DFT results

Within r²SCAN+rVV10, the etch step F2(g) → 2 F (near the surface, with no covalent bond to it), with none of the surface's bonds parted, where those two aren't free atoms, but lie 2.0 Å apart as the molecule's anion (the first reaction of F2 near the C-C back bond of (*C)3CH) on diamond(111) with one H on each top C atom (A_cell = 0.88 nm²) (remark: its k-points omit Γ, so the gap may be too wide) is found to have a highest occupied level of the slab (before the step, relative to vacuum) of -3.98 eV and a lowest unoccupied level of the slab (before the step, relative to vacuum) of -0.59 eV.

The etch step (*Si)2(*SiH)SiH + H(g) → (*Si)(*SiH)SiH2 + *Si• (H• breaking the Si-Si back bond; biaxially strained by -2%) on Si(100)-(2×1), with one H on each dimer atom (1.14 nm² cell) was studied in r²SCAN+rVV10 (remark: its k-points omit Γ, so the gap may be too wide), where its highest occupied level of the slab (before the step, relative to vacuum) equals -5.05 eV and its lowest unoccupied level of the slab (before the step, relative to vacuum) equals -3.39 eV.